Computed values

Mg3WRh4 [I4/mmm], (100) surface, 10.9 Å film by DFT-HSE06 => workfunction 4.4 eV
tetragonal SnHfSc [P4/nmm], (100) facet, 10.5 Å thick film by HISS => workfunction 3.9 eV
trigonal Zn₂Au₂CaSr [P3̄m1], (112̄0) facet, 6.8 Å thick film by HSE12s => workfunction 3.3 eV
monoclinic Sn₄Ni₂Ca₃ [C2/m], (010) facet, 4.6 Å thick film by DFT-HSE06 => workfunction 3.7 eV